Computed values

Compound  Space group  System  Theory  Remark  Result  experiment
alpha-lead fluoride  Pnma  -  LAK  -  calculated electronic band gap 4.87 eV  PbF2 (cubic, Fm-3m): band gap 5.0 eV
Ti3AlN4 (titanium aluminum nitride)  P3m1  neutral V_N center (site 3 of 4), 32-atom supercell, elemental reference states  PET-MAD-S 1.6 (machine-learned potential)  -  formation energy 4.78 eV  -
beta-germanium nitride(0001) surface  -  4.7 Å thick layer  PBE  -  EA 5.77 eV  -
Hf5C2N3  I4/mmm  (110) surface, 4.5 Å film  PBE  doubtful: it includes the strain energy of another functional's geometry  γ_surf 1.83 J/m²  -
rutile tin dioxide(001) surface  -  6.4 Å thick layer  PW91  -  EA 6.09 eV  SnO2 (P42/mnm): electron affinity 4.5 eV
bcc indium(110) surface  -  13.5 Å thick layer  optB88-vdW  doubtful  density of electronic states g(E) within roughly 0.2 eV on either side of the Fermi level 0.553 states/eV per atom  -
Cu  Fm-3m  (001) surface, 7.1 Å film  revPBE  -  work function φ 4.34 eV  work function 4.6 eV (single crystal, (001) face)
periclase (magnesium oxide)  -  (001) facet, 16.8 Å thick layer  PBEsol  -  ionization potential 5.26 eV  MgO (Fm-3m): ionisation energy 6.7 eV (MIES)
Hf2TiS6  C2/m  sheet, 2 layers  PET-MAD-S 1.6+D3(BJ) (machine-learned potential)  -  cleavage energy E_cl 0.41 J/m²  -
zinc diphosphide(001) surface  P4_12_12  18.4 Å thick layer  PET-OMat-S (machine-learned potential)  -  γ_surf 0.47 J/m²  -
Ta2O2F3  C2/c  neutral V_Ta center, periodic cell with 28 atoms  PBE  doubtful  density of electronic states g(E) within roughly 0.4 eV on either side of the Fermi level 0.314 states/eV per atom  -
cotunnite-type calcium hydride(100) surface  Pnma  14.8 Å thick layer  PBE+D3  -  ionization potential 5.62 eV  -
Co-Ni-Cu compound CoNiCu4  R-3m  neutral Cu_Ni center, periodic cell with 24 atoms  PBE  -  density of electronic states g(E) within roughly 0.4 eV on either side of the Fermi level 0.981 states/eV per atom; spin polarization around the Fermi energy -46.77 %; net μ_spin per cell 6.925 μ_B; maximum atom-resolved spin moment 1.631 μ_B  -
MoSTe  R3m  -  LDA  -  volume per atom 20.0 Å³ per atom  -
BiSbTe3  P2_1/m  2D sheet, 1L  rVV10  -  ionization potential 5.26 eV  -
Ru-Cu-Al compound RuCuAl2  Amm2  neutral V_Ru center (next to 8 Al, 1 Cu and 5 Ru), periodic cell with 24 atoms  PBE  -  density of electronic states g(E) within roughly 0.4 eV on either side of the Fermi level 0.322 states/eV per atom  -
ordered In0.4Al0.6As0.8P0.2  Imm2  -  PBEsol  -  volume per atom 24.2 Å³ per atom  -
Rh-Pt compound RhPt  P4/mmm  (110) facet, 3.8 Å thick layer  PBEsol  -  nearest-neighbor distance averaged over all atoms 2.624 Å; vertical distance between the film's topmost and bottommost nuclei 1.820 Å; minimum distance between any two atoms 2.617 Å  -
ordered W0.5Mo0.5S1.5Se0.5  P3m1  neutral V_Se center, periodic cell with 24 atoms  PBE+D3(BJ)  -  mean radial shift ⟨Δr⟩ of the defect's first neighbours (negative if inward) -0.044 Å; maximum host-atom displacement 0.056 Å  -
Al3P2As  P1  Se substituting for As (site 1 of 2), 1 in 4  PBE+D3(BJ)  doubtful: it includes the strain energy of another functional's geometry  ΔE_sub 0.23 eV  -
lautite (CuAsS)  Pnma  (100) facet, 5.6 Å thick layer  r²SCAN+SOC  -  ionization potential 4.62 eV  -
Nb6BiSb  Pm-3  neutral Bi-on-Nb antisite, 32-atom cell, from the pure elements  PBEsol  -  formation energy 2.83 eV  -
FeB-type titanium monosilicide  Pnma  -  PBEsol  -  volume per atom 14.5 Å³ per atom  -
LaSi2TaO8(100) surface  I-4m2  3.4 Å thick layer  HSE06  -  EA 4.46 eV  -